At the BEEF-vdW level, the (100) Zr6MoRh surface (I4/mmm, tetragonal) (11.6 Å thin film) shows a density of states within about 0.2 eV of the Fermi level of 1.182 states/eV per atom.

At the r²SCAN level, LaY2In (I-4m2) shows a density of states within about 0.2 eV of the Fermi level of 1.214 states/eV per atom and a mean Fermi velocity of 2.553 10⁵ m/s.